DFT results

the reaction Si2H6* → 2 SiH3* on Si-terminated tetragonal MoSi2(112) precovered with 3.6 (Cp) per nm² (1.65 nm² cell) was studied in optB88-vdW//rev-vdW-DF2 (remark: the same calculation in rev-vdW-DF2 missed its lab check on clean surfaces' barriers; the layer rearranges into a higher form than its reference, and a lower one may exist; the barrier may be too high, as the path starts above the reactants' lowest state; the search may have missed a lower arrangement of the layer), where its activation energy of the reverse reaction from the separately adsorbed products equals 1.68 eV. the SiHCl₃* → SiHCl₂* + Cl* elementary reaction on Si-terminated CoSi₂ ((111) facet) with 3.4 ethylcyclopentadienyl groups per nm² preadsorbed (1.49 nm² cell) was studied in r²SCAN+rVV10//rev-vdW-DF2 (remark: the same calculation in rev-vdW-DF2 missed its lab check on clean surfaces' barriers; the layer rearranges into a lower form than its reference; the layer has a lower arrangement that the search missed; the barrier may be too high, as the path starts above the reactants' lowest state; the barrier may be too low, as DFT didn't follow the whole path), where its activation energy of the reverse reaction from the separately adsorbed products equals 2.24 eV.